Calculated properties

HSE gives a vanadium-for-Ti substitution (site 1 of 2) in Ba4 O10 Ti3 in Fmm2, no. 42 (1 out of 6) a cell length a of 5.691 Å, a b-axis lattice constant of 28.93 Å, a lattice parameter c of 5.715 Å, an average bond length at the dopant site (6 nearest neighbors) of 1.983 Å and a relative change in volume per atom of -0.384 %.

GGA-PBEsol gives the (110) surface of NiCuAl2 in P4/mmm (6.1 Å film) an E_surf of 1.5 J m⁻².

WC gives a Mg-for-Hf substitution in strontium hafnate in Pnma, no. 62 (1 out of 8) a total magnetization of the cell of 2 Bohr magnetons and a max. atomic spin moment ms of 0.260 Bohr magnetons.

GGA-PBEsol gives the (10-10) surface of Sc2InN in P63/mmc (14.0 Å film) an E_surf of 1.8 J m⁻².

SOGGA predicts that Ag substituting for Cu (site 1 of 3) in Zr2NiCu3Si4 in P-4m2 (1 in 12) has a DOS within ~0.4 eV of EF of 0.251 states/eV per atom.

HSE gives YRh2Ga2 in P4/nmm (remark: doubtful: it includes the strain energy of another functional's geometry) a ΔEf of -1.0 eV/atom.

GGA-PBEsol predicts that Cd1 Te2 Zn1 in P3m1, no. 156 has a volume of 31 Å³/atom.

HSE gives Ga4 N1 P3 in Cm, no. 8 a theoretical largest gap near EF of 1.340 eV and a theoretical energy separation between the highest filled and lowest empty states of 1.340 eV.

PBEsol+DMFT predicts that a Fe-for-S substitution (site 4 of 8) in As1 S2 in P21, no. 4 (1 out of 16) has a largest long-lived d-shell local moment in the paramagnetic state of 2.210 Bohr magnetons and an instantaneous d-shell moment (maximum over sites) of 2.476 Bohr magnetons.

GGA-PBEsol predicts that a Fe-for-Ni substitution (site 2 of 3) in Hf2 Mg1 Ni9 in C2/m, no. 12 (1 out of 27) has a substitution energy of 0.1 eV.

SOGGA predicts that a neutral O interstitial in FeAs2O in Pmc21 (32-atom cell) (remark: doubtful) has a total magnetization of the cell of 0.113 Bohr magnetons and a max. atomic spin moment ms of 3.288 Bohr magnetons.

r²SCAN predicts that the (11-20) facet of Cu1 Ru1 in P-6m2, no. 187 (slab thickness = 5.2 Å) has an E_surf of 2.3 J m⁻².

r²SCAN+SOC predicts that the (11-20) facet of Pd1 S2 V1 in P-6m2, no. 187 (slab thickness = 4.6 Å) has an E_vac − EF of 4.8 eV.

HSE gives Mg2 Mn1 S6 Sc2 in C2/m, no. 12 a ΔEf of -1.8 eV/atom.

DFT-LDA predicts that a neutral Si antisite on the Ge site (next to 2 Ge and 2 Si) in C2 Ge5 Si9 in Pm, no. 6 (32-atom supercell, referenced to the pure elements) (remark: doubtful: it includes the strain energy of another functional's geometry) has a defect formation enthalpy ΔHf of -0.1 eV.

SOGGA predicts that the (100) surface of CaZn3Al in I4mm (10.4 Å film) has an E_vac − EF of 3.8 eV.

r²SCAN+SOC predicts that a neutral Cu interstitial in Ag2 Hg1 Se2 Si1 Te2 in C2, no. 5 (32-atom supercell, referenced to the pure elements) (remark: doubtful: it includes the strain energy of another functional's geometry) has a defect formation enthalpy ΔHf of 1.1 eV.

r²SCAN predicts that Ba2 S1 Se1 Sr1 Te1 in Pm, no. 6 has a directionally averaged hole effective mass (harmonic mean) of 0.522 m_e, a Voigt–Reuss–Hill shear modulus of 23.30 GPa, an aggregate Young's modulus Y (VRH) of 58.24 GPa, an enthalpy of mixing ΔH_mix from the P2/m end members Ba3STeSe and Sr3STeSe of 7.723 meV per atom, a Hill-averaged Poisson ratio of 0.250 and a speed of sound (longitudinal, polycrystalline) of 3.883 km s⁻¹.

HSE predicts that the (1 0 0) facet of Au2 Bi1 In2 in Cmc21, no. 36 (slab thickness = 8.6 Å) has a DOS within ~0.2 eV of EF of 0.285 states/eV per atom.

PET-OMAD-S (machine-learned potential) predicts that Ag substituting for Cu in Cu2SnTe3 in Cm (1 in 10) has a substitution energy of 0.1 eV.

PET-MAD-S 1.6 (machine-learned potential) gives Ge1 Hf3 Si1 Ta1 in Aem2, no. 39 a volume of 18 Å³/atom.

GGA-PBEsol gives CaZn11 in I41/amd a DOS within ~0.4 eV of EF of 0.194 states/eV per atom.

GGA-PBEsol gives the (110) surface of YSc2InN4 in Imma (11.5 Å film) an ionization energy of 3.8 eV.

GGA-PBEsol gives a neutral H interstitial in Fe3 Sb2 Ti2 in R3m, no. 160 (cell size N_atoms = 28) a total magnetization of the cell of 1 Bohr magnetons and a max. atomic spin moment ms of 0.822 Bohr magnetons.